Computed values

PET-OMat-S (machine-learned potential) gives Sn8AuPd (space group C222) a lowest optical-branch frequency at the BZ center (negative for an imaginary mode) of 33.50 1/cm.
PBEsol gives FeCo (100) (space group Cmmm) (5.6 Å thick film) a density of states within about 0.2 eV of the Fermi energy of 1.042 states/eV per atom, a spin polarisation near the Fermi level of -76.45 % and a largest local spin magnetic moment μ_spin of 2.859 μB.
PBEsol+D3 gives an isolated sheet of Sn2SSe3 (space group Pm) (2-layer slab) (remark: doubtful) an ionization potential (IP) of 5.9 eV.
r2SCAN+rVV10 gives ZrTiCN (110) (space group P4/mmm) (9.0 Å thick film) a density of states within about 0.2 eV of the Fermi energy of 0.260 states/eV per atom.